Computed values

ωB97M-V//r²SCAN+rVV10 predicts that the reaction O-H* + SiMe3(OMe) + NH3 → O-SiMe3* + MeOH + NH3 (first ligand exchange) on alpha-cristobalite SiO₂ (101) surface, single silanol coverage 4.9 /nm² (1.63 nm² surface cell) (remark: not checked against measurements) has a co-adsorption energy of both molecules before reaction (negative if bound) of -1.47 eV, a reaction energy (from the separated reactants to the separated products) of -0.36 eV, a reaction energy (from the separated reactants to the separated products, at the best site found) of -0.49 eV, a reaction energy (from the separated reactants to the adsorbed products, before desorption) of -1.43 eV and a desorption energy of both gaseous products of 1.06 eV.
HSE06-D3(BJ)//r²SCAN+rVV10 with a CCSD(T) cluster correction predicts that the etch step (*Si)SiHCl2 + HF(g) + H2O(g) → *SiH + H2O(g) + SiHCl2F(g) (HF breaking the last Si-Si back bond, with H2O as the proton's relay) on Si(111) with a monolayer of H (one on each outermost Si atom) (1.15 nm² surface cell) (remark: not checked against measurements) has a co-adsorption energy of both molecules before reaction (negative if bound) of -0.67 eV, a reaction energy (from the separated reactants to the separated products) of -1.02 eV, a reaction energy (from the separated reactants to the adsorbed products, before desorption) of -1.49 eV and a desorption energy of both gaseous products of 0.47 eV.